ordered CdSn₀.₅Si₀.₅As₂ (I-42m, No. 121); HSE06; density of states within about 0.4 eV of the Fermi energy: 0.070 states/eV per atom
Fe₃TiC (Pm-3m, No. 221), Hf-for-Ti substitution, 1 in 8; r2SCAN; density of states within about 0.4 eV of the Fermi energy: 0.544 states/eV per atom
YB₂C (Pbam, No. 55), N-for-B substitution (next to 1 B and 2 C), 1 in 16; HSE06; density of states within about 0.4 eV of the Fermi energy: 0.179 states/eV per atom
Pt₂Te₃ (R-3c, No. 167), neutral missing Pt atom, 30-atom cell; PBEsol; density of states within about 0.4 eV of the Fermi energy: 0.471 states/eV per atom
Zn₆CuRh (Pmm2, No. 25), neutral missing Cu atom, 32-atom cell; HSE06; density of states within about 0.4 eV of the Fermi energy: 0.252 states/eV per atom
AuCu₇ (P-6m2, No. 187); r2SCAN; density of states within about 0.4 eV of the Fermi energy: 0.306 states/eV per atom
AlFe₂Ge (P4/mmm, No. 123), neutral Fe-on-Al antisite defect, 32-atom cell; HISS; density of states within about 0.4 eV of the Fermi energy: 0.265 states/eV per atom; spin polarisation in the vicinity of the Fermi level: -31.46 %; largest local magnetic moment (spin contribution): 3.100 μB
Ta₃Ti₃Ge₄ (C2, No. 5), As-for-Ge substitution (site 2 of 3), 1 in 12; vdW-DF3-opt1; density of states within about 0.4 eV of the Fermi energy: 0.402 states/eV per atom
Ti₄Ba₃O₉ (R-3m, No. 166); WC; density of states within about 0.4 eV of the Fermi energy: 0.448 states/eV per atom; spin polarisation in the vicinity of the Fermi level: 16.52 %; largest local magnetic moment (spin contribution): 0.637 μB
Pt5Ni3Ge7Si (Pm), Al substituting for Ge (site 7 of 7), 1 in 21; PBEsol; density of states within about 0.4 eV of the Fermi energy: 0.298 states/eV per atom
In₃La₁₂Mg (P4/mmm, No. 123), Hf-for-La substitution (site 2 of 5), 8.33% Hf; rMGGAC; density of states within about 0.4 eV of the Fermi energy: 1.200 states/eV per atom
PtSbTe (P2₁3, No. 198), Sn-for-Pt substitution, 1 in 8; HSE06; density of states within about 0.4 eV of the Fermi energy: 0.351 states/eV per atom
Sn₂In₆AgAu₇ (Pmm2, No. 25), neutral missing Au atom (site 2 of 5), 32-atom cell; r²SCAN-L; density of states within about 0.4 eV of the Fermi energy: 0.334 states/eV per atom
CuIr₂Nb (I4/mmm, No. 139); HSE06; density of states within about 0.4 eV of the Fermi energy: 0.375 states/eV per atom; Hill-averaged shear modulus G_H: 112.9 GPa; isotropic Young's modulus in the Voigt–Reuss–Hill (VRH) scheme: 298.2 GPa; stiffness matrix element C11: 377.9 GPa; stiffness matrix element C12: 195.2 GPa; stiffness matrix element C13: 248.0 GPa
MoNb₄SSe₉ (R3m, No. 160), Sb-for-Se substitution (site 8 of 9), 11.1% Sb; r²SCAN+D3(BJ); density of states within about 0.4 eV of the Fermi energy: 0.374 states/eV per atom; spin polarisation in the vicinity of the Fermi level: -26.56 %; largest local magnetic moment (spin contribution): 0.611 μB
Zr₆HfC₂N₅ (Imm2, No. 44), O-for-C substitution (next to 2 Hf and 4 Zr), 1 in 4; AM05; density of states within about 0.4 eV of the Fermi energy: 0.287 states/eV per atom
AlPtNb₆ (Pm-3, No. 200), neutral Pt-on-Nb antisite defect, 32-atom cell; BLYP; density of states within about 0.4 eV of the Fermi energy: 1.068 states/eV per atom
Al₇In₆ (R-3m, No. 166), Hg-for-In substitution (16-fold site), 1 in 24; SG4 (remark: doubtful); density of states within about 0.4 eV of the Fermi energy: 0.410 states/eV per atom
AlNiLa (P2₁/c, No. 14), Si-for-Al substitution, 1 in 8; r2SCAN; density of states within about 0.4 eV of the Fermi energy: 0.546 states/eV per atom
CoCr₃Nb₂ (R-3m, No. 166), Cu-for-Co substitution, 1 in 4; GAM; density of states within about 0.4 eV of the Fermi energy: 1.273 states/eV per atom
Pd₉Ca₂Sb₄ (P-3m1, No. 164), Y-for-Ca substitution, 16.7% Y; r2SCAN; density of states within about 0.4 eV of the Fermi energy: 0.453 states/eV per atom
titanium disilicide (P3₂12, No. 153), Li-for-Si substitution, 1 in 18; HSE06; density of states within about 0.4 eV of the Fermi energy: 0.349 states/eV per atom
rock-salt TiC (Fm-3m), Re substituting for Ti, 3.7% Re; r²SCAN+SOC; density of states within about 0.4 eV of the Fermi energy: 0.192 states/eV per atom
B2 ruthenium aluminide (Pm-3m, No. 221), W-for-Ru substitution, 1 in 32; r2SCAN; density of states within about 0.4 eV of the Fermi energy: 0.681 states/eV per atom
ordered CaPt₂Ga₁.₅Al₀.₅ (P-4m2, No. 115); r2SCAN; density of states within about 0.4 eV of the Fermi energy: 0.395 states/eV per atom
Al₂Sr₃Si₂ (C2/m, No. 12), Sn-for-Al substitution, 1 in 10; r2SCAN; density of states within about 0.4 eV of the Fermi energy: 0.304 states/eV per atom
GaScY (P4/nmm, No. 129), Sr-for-Y substitution, 1 in 8; SCAN+rVV10; density of states within about 0.4 eV of the Fermi energy: 1.096 states/eV per atom
Mo₂TaTi (P4/mmm, No. 123), Hf-for-Ta substitution, 1 in 8; PBEsol; density of states within about 0.4 eV of the Fermi energy: 1.202 states/eV per atom
ordered TiTaGe₁.₅Si₂.₅ (C2, No. 5), neutral missing Ti atom (next to 4 Ge, 6 Si and 4 Ta), 24-atom cell; r²SCAN+SOC; density of states within about 0.4 eV of the Fermi energy: 0.288 states/eV per atom
Fe₄TaHf (F-43m, No. 216), Nb-for-Ta substitution, 25% Nb; HSE06; density of states within about 0.4 eV of the Fermi energy: 0.391 states/eV per atom; spin polarisation in the vicinity of the Fermi level: 54.11 %; total magnetization of the cell: 35.76 μB; largest local magnetic moment (spin contribution): 3.030 μB
AuPdTi₆ (Pm-3, No. 200), neutral missing Ti atom, 32-atom cell; r²SCAN+SOC; density of states within about 0.4 eV of the Fermi energy: 1.176 states/eV per atom
Ti2C (I41/amd), Sn substituting for Ti, 1 in 16; HISS; density of states within about 0.4 eV of the Fermi energy: 0.326 states/eV per atom